Calculated properties

With HSE06 hybrid DFT, we obtain for KCaLu(CN2)F4 (space group Pnma) a theoretical min. direct gap of 5.51 eV.

Calculations on LaIBr2 (space group Cmcm) with r2SCAN+rVV10 yield a theoretical min. direct gap of 2.76 eV.

With HSE06 hybrid DFT, we obtain for CsSbF4 (space group Pmmn) a theoretical min. direct gap of 5.92 eV.

Calculations on RbGe3NbO9 (space group P-6c2) with HSE06 hybrid DFT yield a theoretical min. direct gap of 5.26 eV.

Calculations on LiTaWO6 (space group P-421m) with HSE06 hybrid DFT yield a theoretical min. direct gap of 4.55 eV and a bandgap calculated with spin–orbit coupling (SOC) of 4.30 eV.

Calculations on Zn3CaO4 (space group I-42m) with HSE06 hybrid DFT yield a theoretical min. direct gap of 3.15 eV, a crystal density of 4.76 g cm⁻³ and an E_hull (compound itself excluded from the hull) of 69 meV atom⁻¹.

Calculations on CaGeP2S6 (space group Pc) with HSE06 hybrid DFT yield a theoretical min. direct gap of 3.13 eV.

Calculations on CaB3C4N (space group Amm2) with HSE06 hybrid DFT yield a theoretical min. direct gap of 1.73 eV and a crystal density of 2.14 g cm⁻³.

Calculations on HfK2Se3 (space group C2/c) with r2SCAN+rVV10 yield a theoretical min. direct gap of 1.95 eV.

Calculations on SrCdNbN3 (space group Cc) with HSE06 hybrid DFT yield a theoretical min. direct gap of 3.38 eV.

Calculations on TaZr2YO8 (space group Fmm2) with r2SCAN meta-GGA yield a theoretical min. direct gap of 4.54 eV.

With HSE06 hybrid DFT, we obtain for ordered Rb0.5Na0.5SnF3 (space group R-3) a theoretical min. direct gap of 4.61 eV.